Calculated properties

aqueous cleavage of the Si-Si bond of Si(SiH3)(CH3)(OH)-SiH3 (a cluster model of silicon with carbon) by water, microsolvated by 3 additional waters, in pure water, direct adduct-free channel, not the lowest channel located by DLPNO-CCSD(T)/CBS//B3LYP-D4 plus ωB97M-V/SMD solvation (remark: this method missed its lab check) -> Gibbs energy barrier at 25 °C (largest rise from the reactants or any minimum reached first) 121.0 kJ/mol
(2×2) phase of fcc-site O on Ir(111) at 1/4 ML coverage, N atom (bonded to 2 C and Si; one of 3 alike) of intact adsorbed SiH(NMe2)3, adsorbed at a surface density of 0.98 × 10¹⁴ per cm² by r²SCAN on r²SCAN+rVV10 geometries (remark: at best metastable, as a reacted form is lower) -> Bader charge of N (ground state) -1.57 e, Bader charge of N (with the core hole, counting its charge) -1.34 e, adsorbate's gain of Bader electrons with the core hole (which overstates the charge transfer) 0.43
atomic Cl adlayer on Si-terminated HfSi(210) (b < c < a), surface cell area 1.07 nm² by rev-vdW-DF2 (remark: not checked against measurements) -> mean formation energy per adsorbate (0.9 per nm², against Cl2(g)) -2.62 eV, mean formation energy per adsorbate (3.7 per nm², against Cl2(g)) -2.55 eV, mean formation energy per adsorbate (5.6 per nm², against Cl2(g)) -2.39 eV, mean formation energy per adsorbate (7.5 per nm², against Cl2(g)) -2.28 eV
defect complex of an indium vacancy and an added hydrogen atom near the a-Al2O3/a-In3GaZn2O8 heterointerface, 2.3 Å from interface 1 on the amorphous In3GaZn2O8 side by HSE06 (remark: one site in one model; the defect moves or rebonds away from this site) -> net spin moment (charge state -2) 0.00 μB, length of the H atom's shortest bond, to O (charge state -2) 1.024 Å, intrinsic atomic orbital (IAO) charge of the H atom (charge state -2) 0.34 e
IrF6 on Al/Ir-terminated IrAl(110) by r²SCAN+rVV10//rev-vdW-DF2 (remark: the same calculation in rev-vdW-DF2 missed its lab check on binding energies; the surface itself rearranges; some starts fell apart, so it may be short-lived) -> harmonic free energy of adsorption at 10 Pa (200 °C) -3.25 eV, harmonic free energy of adsorption at 10 Pa (300 °C) -2.99 eV, harmonic free energy of adsorption at 10 Pa (400 °C) -2.73 eV
rock-salt titanium mononitride [Fm-3m], Ta_Ti by r2SCAN (remark: not checked against measurements) -> relaxation volume 2.7 Å³, slope of the formation energy with tensile biaxial strain in the (001) plane -79 meV/%, slope of the formation energy with tensile strain under uniaxial stress along [100] -32 meV/%
α-PbO2-type (TiO2)_12 cell with 2 × Al_Ti and 1 × V_O, a single unstressed quasi-random cell by LDA (remark: the same calculation in r2SCAN+rVV10 missed its lab check; these methods wrongly put other TiO2 phases below rutile; the α-PbO2-type cell's phonons weren't tested) -> energy relative to the rutile phase 0.3 meV per formula unit
single sulfur atom on the (111) face of platinum by RPBE (remark: the same calculation in r2SCAN+rVV10 missed its lab check on barriers) -> hopping diffusion barrier in the easiest direction 0.691 eV